Simulation summary

r2SCAN with HSE06 band edges run on monoclinic KNd(SO4)2·H2O in P2_1/c, #14, vacancy on the O sublattice (V_{O}), 4e site at (0.3, 0.54, 0.53), most favorable growth conditions for the defect finished: formation energy with the Fermi level at midgap = 1.76 eV
r2SCAN with HSE06 band edges run on monoclinic ordered AgTe0.5S1.5 in Cc, #9, Nb-for-Te substitution (Nb_{Te}) finished: emission linewidth at room temperature for electron capture by the +1 charge state = 0.36 eV
r²SCAN run on cubic LaAg2In intermetallic in Fm-3m, #225, (110) face, outermost layer LaAg2In, subsurface LaAg2In finished: surface energy = 0.98 J/m²
r2SCAN with HSE06 band edges run on monoclinic Hf3O3N2 in Cm, #8, vacancy on the Hf sublattice (V_{Hf}), lattice site 2a (0.72 0 0.87), growth environment most favourable for its incorporation finished: E_form at the VBM (q = +2) = 5.86 eV, E_form at the VBM (q = +1) = 6.43 eV, E_form at the VBM (q = -4) = 14.79 eV